Calculated properties

Within AM05, Mo3Ti (Immm, no. 71) is found to have a density of states within about 0.2 eV of the Fermi level of 0.666 states/eV per atom and a mean Fermi velocity of 5.084 10⁵ m/s.
Within HSE06+D3(BJ), C2CuN2Se2 (C2/m) (at 0.5 GPa) (remark: doubtful) is found to have a calculated band gap of 0.2 eV.
Within DFT (PBEsol), MnCoZn2 (P4/mmm) is found to have an orbital moment of the most magnetic element of 0.015 μB.
Within AM05, AgAuPd2Sn2 (P3m1, no. 156) is found to have a calculated band gap of 0.0 eV.
CuSSbSi (R3m, no. 160) was studied in DFT (PBEsol) (remark: without LO-TO splitting), where its highest zone-center phonon frequency equals 528 cm⁻¹.
AuEu2Ge (Fm-3m, no. 225) (under +1.5% shear between [001] and [110]) was studied in LDA (VWN), where its calculated band gap equals 0.0 eV.
Within HSE06 hybrid DFT, CsNa2P (R3m, no. 160) is found to have a lattice constant a of 4.986 Å, a lattice constant c of 19.45 Å, a density of 2.498 g/cm³ and a mean distance to the nearest neighbour of 3.041 Å.
GeSi6C3 (R3m) was studied in rev-vdW-DF2, where its density of states within about 0.2 eV of the Fermi level equals 0.227 states/eV per atom.